First-principles data

## the reaction Ru(acac)3* → Ru(acac)2* + acac* on Al-terminated RuAl(100) precovered with 1.2 acac per nm², 1.61 nm² cell, acac: acetylacetonate
harmonic transition-state theory on optB88-vdW//rev-vdW-DF2 results
remark: the same calculation in rev-vdW-DF2 missed its lab check on clean surfaces' barriers; the path may rise further; only an estimate, as no saddle converged; may be too fast, as any rise to the separated fragments isn't counted
log10 of the forward rate constant in s⁻¹ (200 °C): 12.2
log10 of the forward rate constant in s⁻¹ (300 °C): 12.2
log10 of the forward rate constant in s⁻¹ (400 °C): 12.2

## surface decomposition of CH$_{3}$NH* to CH$_{3}$N* + H* on the Si termination of NbSi$_{2}$(10$\bar{1}$2)
harmonic transition-state theory on optB88-vdW//rev-vdW-DF2 results
remark: the same calculation in rev-vdW-DF2 missed its lab check on barriers
log10 of the forward rate constant in s⁻¹ (200 °C): 2.6
log10 of the forward rate constant in s⁻¹ (300 °C): 4.5
log10 of the forward rate constant in s⁻¹ (400 °C): 5.9
log10 of the backward rate constant in s⁻¹ (300 °C, per site at unit coverages): 1.7

## reaction W(CH3NCH2)(N(CH3)2)* → W(N(CH3)2)* + CH3NCH2* on Si-terminated tetragonal WSi2(112)
harmonic transition-state theory on r2SCAN+rVV10//rev-vdW-DF2 results
remark: the same calculation in rev-vdW-DF2 missed its lab check on barriers; a much lower path may exist; an earlier saddle may be higher
log10 of the forward rate constant in s⁻¹ (200 °C): 0.0
log10 of the forward rate constant in s⁻¹ (300 °C): 2.5
log10 of the forward rate constant in s⁻¹ (400 °C): 4.3

## reaction CH$_{3}$(a) → CH$_{2}$(a) + H(a) on δ-Ni$_{2}$Si(100), Ni termination, b < a < c axis convention
harmonic transition-state theory on r2SCAN+rVV10//rev-vdW-DF2 results
remark: the same calculation in rev-vdW-DF2 missed its lab check on barriers; the saddle has no imaginary mode on a rigid slab
log10 of the forward rate constant in s⁻¹ (200 °C): 6.1
log10 of the forward rate constant in s⁻¹ (300 °C): 7.3
log10 of the forward rate constant in s⁻¹ (400 °C): 8.2
log10 of the backward rate constant in s⁻¹ (300 °C, per site at unit coverages): 10.6

## reaction BH$_{3}$* + Cl* → BH$_{2}$* + HCl* on the Rh(211) surface
harmonic transition-state theory on RPBE//rev-vdW-DF2 results
remark: probably too high; no saddle, and the path may rise further; a reactant or product has no intact minimum
log10 of the forward rate constant in s⁻¹ (200 °C, per site at unit coverages): -2.1
log10 of the forward rate constant in s⁻¹ (300 °C, per site at unit coverages): 0.9
log10 of the forward rate constant in s⁻¹ (400 °C, per site at unit coverages): 3.1

## CH$_{3}$I(ads) → CH$_{3}$(ads) + I(ads) on Si-terminated tetragonal MoSi$_{2}$(112)
harmonic transition-state theory on optB88-vdW//rev-vdW-DF2 results
remark: the same calculation in rev-vdW-DF2 missed its lab check on barriers
log10 of the forward rate constant in s⁻¹ (200 °C): 7.5
log10 of the forward rate constant in s⁻¹ (300 °C): 8.3
log10 of the forward rate constant in s⁻¹ (400 °C): 8.8
log10 of the backward rate constant in s⁻¹ (300 °C, per site at unit coverages): -9.5
log10 of the reaction probability per collision from the gas (300 °C): -2.0

## dissociation of adsorbed CO into adsorbed C and O atoms on the Al/Sc-terminated Al$_{3}$Sc(111) surface
harmonic transition-state theory on optB88-vdW//rev-vdW-DF2 results
remark: the same calculation in rev-vdW-DF2 missed its lab check on barriers; no saddle, as the path falls straight to the products
log10 of the forward rate constant in s⁻¹ (200 °C): 8.1
log10 of the forward rate constant in s⁻¹ (300 °C): 8.7
log10 of the forward rate constant in s⁻¹ (400 °C): 9.2
log10 of the reaction probability per collision from the gas (300 °C): 0.0

## reaction Ti(CH3CH(CH3)O)(NH3)* → Ti(CH3CH(CH3)O)(NH2)* + H* on N/Ti-terminated TiN(100)
harmonic transition-state theory on rev-vdW-DF2 results
remark: this method missed its lab check on barriers; the barrier may be too low, as DFT didn't follow the whole path
log10 of the forward rate constant in s⁻¹ (200 °C): 10.0
log10 of the forward rate constant in s⁻¹ (300 °C): 10.4
log10 of the forward rate constant in s⁻¹ (400 °C): 10.7
log10 of the backward rate constant in s⁻¹ (300 °C, per site at unit coverages): 2.7

## scission of surface-bound C$_{2}$H$_{5}$ into surface-bound CH$_{3}$ and CH$_{2}$ on the Hf/N termination of HfN(100)
harmonic transition-state theory on rev-vdW-DF2 results
remark: this method missed its lab check on barriers; the program warned about an electronic state
log10 of the forward rate constant in s⁻¹ (200 °C): -5.8
log10 of the forward rate constant in s⁻¹ (300 °C): -2.5
log10 of the forward rate constant in s⁻¹ (400 °C): -0.1
log10 of the backward rate constant in s⁻¹ (300 °C, per site at unit coverages): -0.5

## reaction Ti(CH3)(Cp)* → Ti(Cp)* + CH3* on Si-terminated C54-TiSi2(111)
harmonic transition-state theory on RPBE//rev-vdW-DF2 results
log10 of the forward rate constant in s⁻¹ (200 °C): 11.5
log10 of the forward rate constant in s⁻¹ (300 °C): 11.8
log10 of the forward rate constant in s⁻¹ (400 °C): 11.9
log10 of the backward rate constant in s⁻¹ (300 °C, per site at unit coverages): -0.2

## the reaction Al(CH3)2* + MoCl4* → Al(CH3)2Cl* + MoCl3* on Mo(110)
harmonic transition-state theory on RPBE//rev-vdW-DF2 results
remark: close to its periodic image, so may depend on the cell's size; only an estimate, as no saddle converged
log10 of the forward rate constant in s⁻¹ (200 °C, per site at unit coverages): 6.5
log10 of the forward rate constant in s⁻¹ (300 °C, per site at unit coverages): 7.5
log10 of the forward rate constant in s⁻¹ (400 °C, per site at unit coverages): 8.2
log10 of the backward rate constant in s⁻¹ (300 °C, per site at unit coverages): 13.1

## reaction Ru(C2H5)Cp(CO)2* → Ru(CH3CH)Cp(CO)2* + H* on Ru(0001) precovered with 3.8 NH per nm², slab area 1.59 × 10⁻¹⁴ cm² per cell
harmonic transition-state theory on rev-vdW-DF2 results
remark: this method missed its lab check on clean surfaces' barriers; may be too fast, as any rise to the separated fragments isn't counted
log10 of the forward rate constant in s⁻¹ (200 °C): 8.2
log10 of the forward rate constant in s⁻¹ (300 °C): 9.1
log10 of the forward rate constant in s⁻¹ (400 °C): 9.8
log10 of the reaction probability per collision from the gas (300 °C, if the layer doesn't block it): 0.0

## TaI$_{5}$* + Si* → TaI$_{4}$* + SiI* on Si-terminated TaSi$_{2}$(10$\bar{1}$2)
harmonic transition-state theory on rev-vdW-DF2 results
remark: this method missed its lab check on barriers; a lower path, on which other bonds change too, may exist; the barrier may be far too high, as the path may not begin at the reactant's lowest pose
log10 of the forward rate constant in s⁻¹ (200 °C, per site at unit coverages): 2.9
log10 of the forward rate constant in s⁻¹ (300 °C, per site at unit coverages): 4.7
log10 of the forward rate constant in s⁻¹ (400 °C, per site at unit coverages): 5.9
log10 of the backward rate constant in s⁻¹ (300 °C, per site at unit coverages): -4.7

## reaction NH3* + Br* → NH2* + HBr* on Si-terminated ZrSi2(021) (axes c < a < b)
harmonic transition-state theory on rev-vdW-DF2 results
remark: this method missed its lab check on barriers
log10 of the forward rate constant in s⁻¹ (200 °C, per site at unit coverages): 0.1
log10 of the forward rate constant in s⁻¹ (300 °C, per site at unit coverages): 2.3
log10 of the forward rate constant in s⁻¹ (400 °C, per site at unit coverages): 3.9
log10 of the backward rate constant in s⁻¹ (300 °C, per site at unit coverages): 9.3

## the reaction HCN* → CH* + N* on Si-terminated HfSi(210) (axes b < c < a)
harmonic transition-state theory on r2SCAN+rVV10//rev-vdW-DF2 results
remark: the same calculation in rev-vdW-DF2 missed its lab check on barriers
log10 of the forward rate constant in s⁻¹ (200 °C): 4.5
log10 of the forward rate constant in s⁻¹ (300 °C): 6.0
log10 of the forward rate constant in s⁻¹ (400 °C): 7.1
log10 of the backward rate constant in s⁻¹ (300 °C, per site at unit coverages): -2.5
log10 of the reaction probability per collision from the gas (300 °C): 0.0

## reaction Al(N(CH3)2)(Cp)* → Al(N(CH3)2)* + (Cp)* on Al-terminated θ-CuAl2(001)
harmonic transition-state theory on r2SCAN+rVV10//rev-vdW-DF2 results
remark: the same calculation in rev-vdW-DF2 missed its lab check on barriers
log10 of the forward rate constant in s⁻¹ (200 °C): 5.9
log10 of the forward rate constant in s⁻¹ (300 °C): 7.0
log10 of the forward rate constant in s⁻¹ (400 °C): 7.8
log10 of the backward rate constant in s⁻¹ (300 °C, per site at unit coverages): 8.9

## the reaction Al(CH3)* → Al* + CH3* on Cu(111)
harmonic transition-state theory on rev-vdW-DF2 results
remark: this method missed its lab check on barriers
log10 of the forward rate constant in s⁻¹ (200 °C): -2.9
log10 of the forward rate constant in s⁻¹ (300 °C): -0.3
log10 of the forward rate constant in s⁻¹ (400 °C): 1.6
log10 of the backward rate constant in s⁻¹ (300 °C, per site at unit coverages): 10.7

## the reaction SiH(CH3)3* → Si(CH3)3* + H* on Ir(111)
harmonic transition-state theory on rev-vdW-DF2 results
remark: this method missed its lab check on barriers; the path may rise further; it probably has a faster way to split; only an estimate, as no saddle converged
log10 of the forward rate constant in s⁻¹ (200 °C): 10.6
log10 of the forward rate constant in s⁻¹ (300 °C): 10.9
log10 of the forward rate constant in s⁻¹ (400 °C): 11.1
log10 of the backward rate constant in s⁻¹ (300 °C, per site at unit coverages): -0.6
log10 of the reaction probability per collision from the gas (300 °C): -0.6

## bimolecular surface reaction of N(CH$_{3}$)$_{2}$ and HCOOH adsorbates to HN(CH$_{3}$)$_{2}$ and HCOO adsorbates on the (110) face of tungsten
harmonic transition-state theory on optB88-vdW//rev-vdW-DF2 results
remark: the same calculation in rev-vdW-DF2 missed its lab check on barriers
log10 of the forward rate constant in s⁻¹ (200 °C, per site at unit coverages): 8.0
log10 of the forward rate constant in s⁻¹ (300 °C, per site at unit coverages): 8.8
log10 of the forward rate constant in s⁻¹ (400 °C, per site at unit coverages): 9.4
log10 of the backward rate constant in s⁻¹ (300 °C, per site at unit coverages): 5.7

## RuCl₃* → RuCl₂* + Cl* step on ruthenium/silicon-terminated CsCl-type RuSi(110)
harmonic transition-state theory on RPBE//rev-vdW-DF2 results
remark: the saddle has no imaginary mode on a rigid slab
log10 of the forward rate constant in s⁻¹ (200 °C): 7.8
log10 of the forward rate constant in s⁻¹ (300 °C): 8.7
log10 of the forward rate constant in s⁻¹ (400 °C): 9.4
log10 of the backward rate constant in s⁻¹ (300 °C, per site at unit coverages): 7.4

## transfer of CH$_{2}$CHCH$_{2}$ from adsorbed Al(CH$_{2}$CHCH$_{2}$) to the Al/Rh-terminated RhAl(110) surface, leaving Al*
harmonic transition-state theory on optB88-vdW//rev-vdW-DF2 results
remark: the same calculation in rev-vdW-DF2 missed its lab check on barriers
log10 of the forward rate constant in s⁻¹ (200 °C): 3.9
log10 of the forward rate constant in s⁻¹ (300 °C): 5.1
log10 of the forward rate constant in s⁻¹ (400 °C): 6.0
log10 of the backward rate constant in s⁻¹ (300 °C, per site at unit coverages): 7.0

## surface decomposition of SiClI$_{2}$* to SiClI* + I* on the Si termination of NiSi$_{2}$(111)
harmonic transition-state theory on rev-vdW-DF2 results
remark: this method missed its lab check on barriers
log10 of the forward rate constant in s⁻¹ (200 °C): 7.5
log10 of the forward rate constant in s⁻¹ (300 °C): 8.4
log10 of the forward rate constant in s⁻¹ (400 °C): 9.1
log10 of the backward rate constant in s⁻¹ (300 °C, per site at unit coverages): 7.3

## the reaction CoO(acac)* → CoO* + acac* on Co(0001), acac: acetylacetonate
harmonic transition-state theory on optB88-vdW//rev-vdW-DF2 results
remark: the same calculation in rev-vdW-DF2 missed its lab check on barriers; the saddle has no imaginary mode on a rigid slab
log10 of the forward rate constant in s⁻¹ (200 °C): 2.4
log10 of the forward rate constant in s⁻¹ (300 °C): 3.9
log10 of the forward rate constant in s⁻¹ (400 °C): 5.0
log10 of the backward rate constant in s⁻¹ (300 °C, per site at unit coverages): 9.6

## surface step Al(CH$_{3}$)$_{3}$Cl* + Ir(CO)$_{3}$* → Ir(CH$_{3}$)(CO)$_{3}$* + Al(CH$_{3}$)$_{2}$Cl* on the Al/Ir-terminated (110) face of IrAl
harmonic transition-state theory on optB88-vdW//rev-vdW-DF2 results
remark: the same calculation in rev-vdW-DF2 missed its lab check on barriers; only an estimate, as no saddle converged
log10 of the forward rate constant in s⁻¹ (200 °C, per site at unit coverages): 0.3
log10 of the forward rate constant in s⁻¹ (300 °C, per site at unit coverages): 2.2
log10 of the forward rate constant in s⁻¹ (400 °C, per site at unit coverages): 3.5
log10 of the backward rate constant in s⁻¹ (300 °C, per site at unit coverages): -4.8

## H-elimination step cyclo[CH$_{2}$CH$_{2}$CH$_{2}$CHCH]* → cyclo[CH$_{2}$CH$_{2}$CHCHCH]* + H* on a NiAl(110) slab with Al/Ni termination
harmonic transition-state theory on r2SCAN+rVV10//rev-vdW-DF2 results
remark: the same calculation in rev-vdW-DF2 missed its lab check on barriers
log10 of the forward rate constant in s⁻¹ (200 °C): 2.3
log10 of the forward rate constant in s⁻¹ (300 °C): 4.0
log10 of the forward rate constant in s⁻¹ (400 °C): 5.2
log10 of the backward rate constant in s⁻¹ (300 °C, per site at unit coverages): 6.3
log10 of the reaction probability per collision from the gas (300 °C): -7.4

## Mo(NH$_{2}$)F$_{4}$_ads + H_ads → Mo(NH$_{2}$)F$_{3}$_ads + HF_ads on Mo$_{2}$N(001) (β phase, Mo/N-terminated)
harmonic transition-state theory on r2SCAN+rVV10//rev-vdW-DF2 results
remark: the same calculation in rev-vdW-DF2 missed its lab check on barriers; may include the slab's own magnetism; the barrier may be too low, as DFT didn't follow the whole path
log10 of the forward rate constant in s⁻¹ (200 °C, per site at unit coverages): -10.1
log10 of the forward rate constant in s⁻¹ (300 °C, per site at unit coverages): -5.9
log10 of the forward rate constant in s⁻¹ (400 °C, per site at unit coverages): -2.9
log10 of the backward rate constant in s⁻¹ (300 °C, per site at unit coverages): 4.9

## reaction Al(CH3)2(Cp)* → Al(CH3)(Cp)* + CH3* on Al-terminated γ-TiAl(110)
harmonic transition-state theory on RPBE//rev-vdW-DF2 results
remark: the saddle has no imaginary mode on a rigid slab; the reactant is unbound in this method, so this means little
log10 of the forward rate constant in s⁻¹ (200 °C): 12.5
log10 of the forward rate constant in s⁻¹ (300 °C): 12.5
log10 of the forward rate constant in s⁻¹ (400 °C): 12.5

## elementary step TiF$_{4}$(ads) + H(ads) → TiF$_{3}$(ads) + HF(ads) on the Al-terminated (110) surface of Al$_{3}$Ti
harmonic transition-state theory on r2SCAN+rVV10//rev-vdW-DF2 results
remark: the same calculation in rev-vdW-DF2 missed its lab check on barriers; may include the slab's own magnetism; the saddle is only one stage's, and another may be higher; DFT didn't follow the whole path
log10 of the forward rate constant in s⁻¹ (200 °C, per site at unit coverages): -11.1
log10 of the forward rate constant in s⁻¹ (300 °C, per site at unit coverages): -6.5
log10 of the forward rate constant in s⁻¹ (400 °C, per site at unit coverages): -3.3
log10 of the backward rate constant in s⁻¹ (300 °C, per site at unit coverages): 11.3